First-principles data

- CsPbI2Br (space group Pmmm), started as P21/m: revPBE+D3(BJ) relative energy E_rel (reference: Pmmm structure) -0.01 meV/atom